When IrRhCu₆ in P6̄m2 is calculated with MACE-MPA-0 (machine-learned potential), the bulk modulus is 157 GPa.